DFT results

compound	space group	case	method	average distance from Mg to its 4 nearest neighbors [Å]	average distance from Ca to its 4 nearest neighbors [Å]
monoclinic CaMgPN₃	Cm	1 + 1 superlattice	r2SCAN meta-GGA	2.231	2.303